Simulation summary

[r²SCAN] Ag7Al3(100) (P-1, #2), 7.8 Å thick film (remark: doubtful): electronic DOS in a window of about ±0.2 eV centered on the Fermi energy = 0.259 states/eV per atom
[HSE] BaSrIn, (110) film, about 14 Å thick, with Na for the outermost Ba: electronic DOS in a window of about ±0.2 eV centered on the Fermi energy = 1.089 states/eV per atom
[r²SCAN] Ca2Ir2Ga (Immm), (100) surface, 4.0 Å film: electronic DOS in a window of about ±0.2 eV centered on the Fermi energy = 0.794 states/eV per atom
[r2SCAN+SOC] CuHfSc(110) (I4mm, #107), 6.7 Å thick film: electronic DOS in a window of about ±0.2 eV centered on the Fermi energy = 1.063 states/eV per atom
[HSE] Ag2AsSbSr (P4/nmm, #129) (remark: doubtful): electronic DOS in a window of about ±0.2 eV centered on the Fermi energy = 0.361 states/eV per atom
[LDA] Ag3CuIn(100) (Pnma, #62), 7.0 Å thick film: electronic DOS in a window of about ±0.2 eV centered on the Fermi energy = 0.318 states/eV per atom
[LDA] CrV11(010) (Cmmm, #65), 6.3 Å thick film: electronic DOS in a window of about ±0.2 eV centered on the Fermi energy = 1.587 states/eV per atom
[OFR2] W5Mo (P4/mmm): electronic DOS in a window of about ±0.2 eV centered on the Fermi energy = 0.489 states/eV per atom
[BEEF-vdW] AgPtY (Cmcm, #63): electronic DOS in a window of about ±0.2 eV centered on the Fermi energy = 0.442 states/eV per atom
[BLYP] Ga2In2La3 (C2/m, #12): electronic DOS in a window of about ±0.2 eV centered on the Fermi energy = 0.830 states/eV per atom
[HSE] CuGaNiRh (F-43m, #216): electronic DOS in a window of about ±0.2 eV centered on the Fermi energy = 0.191 states/eV per atom, mean magnitude of the group velocity on the Fermi surface = 8.389 10⁵ m/s
[HSE] AgHf2Nb(110) (P4/mmm, #123), 7.1 Å thick film (remark: doubtful): electronic DOS in a window of about ±0.2 eV centered on the Fermi energy = 1.033 states/eV per atom